- ordered Ga0.2In0.8P0.4As0.6 (space group #44), (001) biaxial strain, ε = +3%: DFT-PBEsol energy relative to the unstrained cell 11.40 meV/atom, mean in-plane stress, positive in tension 2.277 GPa
- Al3P2As (space group #119), (110) biaxial strain, ε = +0.5%: PET-OMat-S (machine-learned potential) energy relative to the unstrained cell 0.391 meV/atom, mean in-plane stress, positive in tension 0.582 GPa
- AlSb (space group P63/mmc), +1% biaxial strain in the (0001) plane: DFT-PBEsol (remark: doubtful) energy relative to the unstrained cell 1.276 meV/atom
- Li2TlPO4 (space group #121), ε_[100] = -1.5%, uniaxial: DFT-PBEsol energy relative to the unstrained cell 0.501 meV/atom, uniaxial stress, positive in tension -0.766 GPa
- BeZnTe2 (space group #160), +2.4% equibiaxial strain in (0001), other strain components zero: DFT-r2SCAN energy relative to the unstrained cell 11.31 meV/atom, mean in-plane stress, positive in tension 2.864 GPa
- BaBi2O4 (space group #12), (100) biaxial strain, ε = +2.4%: DFT (LDA) energy relative to the unstrained cell 4.667 meV/atom, mean in-plane stress, positive in tension 1.720 GPa
- HfSeH2 (space group #31), ε_[100] = +2%, uniaxial: DFT-r2SCAN energy relative to the unstrained cell 3.127 meV/atom, uniaxial stress, positive in tension 4.113 GPa
- Sr4Ti3O10 (space group I4/mmm), -0.8% biaxial strain in the (110) plane: DFT-r2SCAN energy relative to the unstrained cell 1.728 meV/atom, mean in-plane stress, positive in tension -2.785 GPa
- SnSi2Ge3 (space group #156), (0001) biaxial strain, ε = -1.5%: MS0 energy relative to the unstrained cell 7.062 meV/atom, mean in-plane stress, positive in tension -2.918 GPa
- CsNa2Bi (space group #59), ε_[010] = -1.5%, uniaxial: MACE-MPA-0 (machine-learned potential) energy relative to the unstrained cell 0.304 meV/atom, uniaxial stress, positive in tension -0.168 GPa
- alpha-beryllia, +2.25% shear, axes [1-100] and [11-20]: PET-MAD-S 1.6 (machine-learned potential) energy relative to the unstrained cell 1.752 meV/atom, shear stress 3.667 GPa
- ordered Sn0.25Ge0.75S (space group #6), (001) biaxial strain, ε = +1.2%: r2SCAN+rVV10 energy relative to the unstrained cell 1.801 meV/atom, mean in-plane stress, positive in tension 1.073 GPa
- beta-cristobalite silicon dioxide (space group #122), +2.4% shear, axes [110] and [001]: DFT-r2SCAN energy relative to the unstrained cell 0.866 meV/atom, shear stress 0.572 GPa
- AgCu2AsTe4 (space group I-42m), -1.6% biaxial strain in the (001) plane: DFT-HSE06 energy relative to the unstrained cell 2.641 meV/atom, mean in-plane stress, positive in tension -0.949 GPa
- CdZn3Te4 (space group P-4m2), +1.6% biaxial strain in the (001) plane: DFT (LDA) energy relative to the unstrained cell 2.531 meV/atom, mean in-plane stress, positive in tension 0.854 GPa
- CuAgIn2Se2Te2 (space group #1), +1.5% shear, axes [010] and [100]: PBEsol+D3 energy relative to the unstrained cell 0.431 meV/atom, shear stress 0.322 GPa